DFT results

Calculations on carbon-site zirconium in 4H-SiC (4H polytype, quasi-cubic (k) C site, charge +1, 1 unpaired electron, Zr relaxed off the site, no free-carrier scattering, 1e20 defects/cm³, averaged over directions) with r2SCAN + T-matrix and Boltzmann transport (remark: this method missed its lab check on dopants that give free carriers; the defect's scattering is probably a little low; leaves out scattering by the defect's spin or reorientation) yield a lattice thermal conductivity at 300 K with defect scattering from force-constant changes only of 203 W/m·K.
With r2SCAN + T-matrix and Boltzmann transport, we obtain for indium-site silicon in c-In2O3 (S6-symmetric In site, charge +1, no free-carrier scattering) (remark: this method missed its lab check on dopants that give free carriers; the defect's scattering is probably a little low) a kL (300 K, defect conc. 1e17 cm⁻³) of 13.4 W/m·K, a phononic thermal conductivity at 300 K with 1 × 10¹⁸ defects per cubic centimeter of 13.4 W/m·K, a lattice heat conductivity for 1 × 10¹⁹ defects per cubic centimeter at 300 K of 13.3 W/m·K, a lattice thermal conductivity κL (300 K, 1e20 defects/cm³) of 12.3 W/m·K and a phonon thermal conductivity at 300 K and a defect density of 1 × 10²¹ cm⁻³ of 8.71 W/m·K.
Calculations on Nb on Si's site in β-Si3N4 [P63/m] (charge +1, no free-carrier scattering, 1e20 defects/cm³, averaged over directions) with r2SCAN + T-matrix and Boltzmann transport (remark: this method missed its lab check on dopants that give free carriers; the defect's scattering is probably a little low; may not be converged in the phonon mesh; this method makes the pure crystal's conductivity far too high) yield a lattice thermal conductivity κL at 300 K for a boundary mean free path of 20 nm of 17.5 W/m·K, a lattice thermal conductivity κL at 300 K for a boundary mean free path of 100 nm of 31.4 W/m·K and a lattice thermal conductivity κL at 300 K for a boundary mean free path of 1000 nm of 48.8 W/m·K.
Calculations on aluminum-site carbon in 2H-AlN (neutral, 1 unpaired electron, C relaxed off the site, averaged over directions) with PBEsol (partly with r2SCAN force constants) + T-matrix and Boltzmann transport (remark: the same calculation in r2SCAN missed its lab check; leaves out scattering by the defect's spin or reorientation) yield a kL (300 K, defect conc. 1e17 cm⁻³) of 312 W/m·K, a phononic thermal conductivity at 300 K with 1 × 10¹⁸ defects per cubic centimeter of 309 W/m·K, a lattice heat conductivity for 1 × 10¹⁹ defects per cubic centimeter at 300 K of 281 W/m·K, a lattice thermal conductivity κL (300 K, 1e20 defects/cm³) of 175 W/m·K and a phonon thermal conductivity at 300 K and a defect density of 1 × 10²¹ cm⁻³ of 67.2 W/m·K.
Calculations on gallium-site tantalum in wurtzite GaN [P63mc] (charge +2, no free-carrier scattering, 1e20 defects/cm³, averaged over directions) with HSE06 (partly with r2SCAN force constants) + T-matrix and Boltzmann transport (remark: the same calculation in r2SCAN missed its lab check on dopants that give free carriers; the defect's scattering is probably a little low; from a small supercell, whose images affect the defect strongly) yield a lattice thermal conductivity at 300 K with defect scattering from force-constant changes only of 164 W/m·K.
With PBEsol (partly with r2SCAN force constants) + T-matrix and Boltzmann transport, we obtain for gallium-site iron in ZnInGaO4 [R3m] (ordered model, neutral, 5 unpaired electrons, averaged over directions) (remark: the same calculation in r2SCAN missed its lab check; leaves out scattering by the defect's spin or reorientation; the real, disordered material conducts heat much less well) a kL (300 K, defect conc. 1e17 cm⁻³) of 23.2 W/m·K, a phononic thermal conductivity at 300 K with 1 × 10¹⁸ defects per cubic centimeter of 23.2 W/m·K, a lattice heat conductivity for 1 × 10¹⁹ defects per cubic centimeter at 300 K of 23.2 W/m·K, a lattice thermal conductivity κL (300 K, 1e20 defects/cm³) of 23.0 W/m·K and a phonon thermal conductivity at 300 K and a defect density of 1 × 10²¹ cm⁻³ of 21.6 W/m·K.
Calculations on arsenic-site tin in ZB InAs (charge -1, no free-carrier scattering, 1e20 defects/cm³) with HSE06 (partly with r2SCAN force constants) + T-matrix and Boltzmann transport (remark: the same calculation in r2SCAN missed its lab check on dopants that give free carriers; the defect's scattering is probably a little low) yield a lattice thermal conductivity at 300 K with defect scattering from force-constant changes only of 21.2 W/m·K.
With PBEsol (partly with r2SCAN force constants) + T-matrix and Boltzmann transport, we obtain for As on O's site in MgO [Fm-3m] (charge -1, no free-carrier scattering, 1e20 defects/cm³) (remark: the same calculation in r2SCAN missed its lab check on dopants that give free carriers; the defect's scattering is probably a little low) a lattice thermal conductivity κL at 300 K for a boundary mean free path of 20 nm of 14.3 W/m·K, a lattice thermal conductivity κL at 300 K for a boundary mean free path of 100 nm of 21.0 W/m·K and a lattice thermal conductivity κL at 300 K for a boundary mean free path of 1000 nm of 27.7 W/m·K.
Calculations on an interstitial nitrogen atom in zinc-blende Ge0.5Si0.5 (ordered model, charge -1, no free-carrier scattering, 1e20 defects/cm³) with PBEsol (partly with r2SCAN force constants) + T-matrix and Boltzmann transport (remark: the same calculation in r2SCAN missed its lab check on dopants that give free carriers; from a small supercell, whose images affect the defect strongly; the real, disordered material conducts heat much less well) yield a lattice thermal conductivity at 300 K with defect scattering from force-constant changes only (defect mass neglected) of 40.1 W/m·K.
Calculations on an interstitial fluorine atom in Ge-I (charge -1, no free-carrier scattering, 1e20 defects/cm³) with HSE06 (partly with r2SCAN force constants) + T-matrix and Boltzmann transport (remark: the same calculation in r2SCAN missed its lab check on dopants that give free carriers) yield a lattice thermal conductivity at 300 K with defect scattering from force-constant changes only (defect mass neglected) of 55.2 W/m·K.
Calculations on gallium-site tin in zinc-blende GaAs (charge +1, no free-carrier scattering, 1e20 defects/cm³) with r2SCAN + T-matrix and Boltzmann transport (remark: this method missed its lab check on dopants that give free carriers; the defect's scattering is probably a little low) yield a lattice thermal conductivity κL at 300 K for a boundary mean free path of 20 nm of 6.47 W/m·K, a lattice thermal conductivity κL at 300 K for a boundary mean free path of 100 nm of 13.9 W/m·K and a lattice thermal conductivity κL at 300 K for a boundary mean free path of 1000 nm of 25.2 W/m·K.
Calculations on boron-site molybdenum in cubic BAs (charge +1, 2 unpaired electrons, no free-carrier scattering) with PBEsol (partly with r2SCAN force constants) + T-matrix and Boltzmann transport (remark: the same calculation in r2SCAN missed its lab check on dopants that give free carriers; leaves out scattering by the defect's spin or reorientation; from a small supercell, whose images affect the defect strongly) yield a kL (300 K, defect conc. 1e17 cm⁻³) of 1230 W/m·K, a phononic thermal conductivity at 300 K with 1 × 10¹⁸ defects per cubic centimeter of 1020 W/m·K, a lattice heat conductivity for 1 × 10¹⁹ defects per cubic centimeter at 300 K of 441 W/m·K and a lattice thermal conductivity κL (300 K, 1e20 defects/cm³) of 112 W/m·K.
With r2SCAN + T-matrix and Boltzmann transport, we obtain for an interstitial magnesium atom in α-Al2O3 [R-3c] (charge +2, no free-carrier scattering, 1e20 defects/cm³, averaged over directions) (remark: this method missed its lab check on dopants that give free carriers; the defect's scattering is probably a little low) a lattice thermal conductivity κL at 300 K for a boundary mean free path of 20 nm of 10.9 W/m·K, a lattice thermal conductivity κL at 300 K for a boundary mean free path of 100 nm of 17.8 W/m·K and a lattice thermal conductivity κL at 300 K for a boundary mean free path of 1000 nm of 26.8 W/m·K.
With HSE06 (partly with r2SCAN force constants) + T-matrix and Boltzmann transport, we obtain for indium-site lithium in zinc-blende InP [F-43m] (charge -2, no free-carrier scattering, 1e20 defects/cm³) (remark: the same calculation in r2SCAN missed its lab check on dopants that give free carriers; the defect's scattering is probably a little low; the change in the bonds probably reaches beyond the atoms calculated) a lattice thermal conductivity κL at 300 K for a boundary mean free path of 20 nm of 3.55 W/m·K, a lattice thermal conductivity κL at 300 K for a boundary mean free path of 100 nm of 7.29 W/m·K and a lattice thermal conductivity κL at 300 K for a boundary mean free path of 1000 nm of 14.2 W/m·K.
Calculations on F on O's site in monoclinic HfO2 [P21/c] (threefold O site, charge +1, no free-carrier scattering, 1e20 defects/cm³, averaged over directions) with r2SCAN + T-matrix and Boltzmann transport (remark: this method missed its lab check on dopants that give free carriers; the defect's scattering is probably a little low; the host's anharmonic force constants fit less well than usual) yield a lattice thermal conductivity at 300 K with defect scattering from force-constant changes only of 12.6 W/m·K.
With PBEsol (partly with r2SCAN force constants) + T-matrix and Boltzmann transport, we obtain for gallium-site arsenic in cubic GaP (neutral, 1e20 defects/cm³) (remark: the same calculation in r2SCAN missed its lab check; from a small supercell, whose images affect the defect strongly; the force constants are rough) a lattice thermal conductivity κL at 300 K for a boundary mean free path of 20 nm of 5.93 W/m·K, a lattice thermal conductivity κL at 300 K for a boundary mean free path of 100 nm of 11.2 W/m·K and a lattice thermal conductivity κL at 300 K for a boundary mean free path of 1000 nm of 17.1 W/m·K.
With r2SCAN + T-matrix and Boltzmann transport, we obtain for a vacant Zr lattice site in m-ZrO2 (charge -4, no free-carrier scattering, 1e20 defects/cm³, averaged over directions) (remark: this method missed its lab check on dopants that give free carriers; the defect's scattering is probably a little low; the change in the bonds probably reaches beyond the atoms calculated; the host's anharmonic force constants fit less well than usual; a lower structure may have been missed; this charge state may not be the stable one) a lattice thermal conductivity κL at 300 K for a boundary mean free path of 20 nm of 3.98 W/m·K, a lattice thermal conductivity κL at 300 K for a boundary mean free path of 100 nm of 5.20 W/m·K and a lattice thermal conductivity κL at 300 K for a boundary mean free path of 1000 nm of 6.52 W/m·K.
Calculations on gallium-site hafnium in monoclinic Ga2O3 (octahedral Ga site, charge +1, no free-carrier scattering, averaged over directions) with r2SCAN + T-matrix and Boltzmann transport (remark: this method missed its lab check on dopants that give free carriers; the defect's scattering is probably a little low) yield a kL (300 K, defect conc. 1e17 cm⁻³) of 18.7 W/m·K, a phononic thermal conductivity at 300 K with 1 × 10¹⁸ defects per cubic centimeter of 18.7 W/m·K, a lattice heat conductivity for 1 × 10¹⁹ defects per cubic centimeter at 300 K of 18.0 W/m·K, a lattice thermal conductivity κL (300 K, 1e20 defects/cm³) of 14.7 W/m·K and a phonon thermal conductivity at 300 K and a defect density of 1 × 10²¹ cm⁻³ of 8.40 W/m·K.
With HSE06 (partly with r2SCAN force constants) + T-matrix and Boltzmann transport, we obtain for boron-site zinc in c-BN (charge +1, 2 unpaired electrons, no free-carrier scattering, 1e20 defects/cm³) (remark: the same calculation in r2SCAN missed its lab check on dopants that give free carriers; the defect's scattering is probably a little low; leaves out scattering by the defect's spin or reorientation; rough, as its spin state depends on the k-points) a lattice thermal conductivity κL at 300 K for a boundary mean free path of 20 nm of 56.0 W/m·K, a lattice thermal conductivity κL at 300 K for a boundary mean free path of 100 nm of 130 W/m·K and a lattice thermal conductivity κL at 300 K for a boundary mean free path of 1000 nm of 214 W/m·K.
Calculations on aluminum-site antimony in zinc-blende AlAs (neutral) with PBEsol (partly with r2SCAN force constants) + T-matrix and Boltzmann transport (remark: the same calculation in r2SCAN missed its lab check; from a small supercell, whose images affect the defect strongly) yield a kL (300 K, defect conc. 1e17 cm⁻³) of 69.7 W/m·K, a phononic thermal conductivity at 300 K with 1 × 10¹⁸ defects per cubic centimeter of 64.3 W/m·K, a lattice heat conductivity for 1 × 10¹⁹ defects per cubic centimeter at 300 K of 46.6 W/m·K, a lattice thermal conductivity κL (300 K, 1e20 defects/cm³) of 20.6 W/m·K and a phonon thermal conductivity at 300 K and a defect density of 1 × 10²¹ cm⁻³ of 6.00 W/m·K.
With PBEsol (partly with r2SCAN force constants) + T-matrix and Boltzmann transport, we obtain for oxygen-site phosphorus in α-BeO (neutral, 1 unpaired electron, averaged over directions) (remark: the same calculation in r2SCAN missed its lab check; leaves out scattering by the defect's spin or reorientation; the change in the bonds probably reaches beyond the atoms calculated; from a small supercell, whose images affect the defect strongly; rough, as an atom is too loosely held to be harmonic) a kL (300 K, defect conc. 1e17 cm⁻³) of 370 W/m·K, a phononic thermal conductivity at 300 K with 1 × 10¹⁸ defects per cubic centimeter of 360 W/m·K, a lattice heat conductivity for 1 × 10¹⁹ defects per cubic centimeter at 300 K of 295 W/m·K, a lattice thermal conductivity κL (300 K, 1e20 defects/cm³) of 124 W/m·K and a phonon thermal conductivity at 300 K and a defect density of 1 × 10²¹ cm⁻³ of 23.8 W/m·K.
With HSE06 (partly with r2SCAN force constants) + T-matrix and Boltzmann transport, we obtain for molybdenum at a substitutional site in C [Fd-3m] (charge -1, 1 unpaired electron, no free-carrier scattering, 1e20 defects/cm³) (remark: the same calculation in r2SCAN missed its lab check on dopants that give free carriers; leaves out scattering by the defect's spin or reorientation; rough, as its electronic state depends on the k-points; the force constants are rough) a phonon thermal conductivity at 300 K with the defect's mass mismatch but unchanged force constants of 599 W/m·K and a lattice thermal conductivity at 300 K with defect scattering from force-constant changes only of 756 W/m·K.
Calculations on aluminum-site indium in B3 AlSb (neutral, 1e20 defects/cm³) with PBEsol (partly with r2SCAN force constants) + T-matrix and Boltzmann transport (remark: the same calculation in r2SCAN missed its lab check) yield a phonon thermal conductivity at 300 K with the defect's mass mismatch but unchanged force constants of 26.7 W/m·K and a lattice thermal conductivity at 300 K with defect scattering from force-constant changes only of 36.9 W/m·K.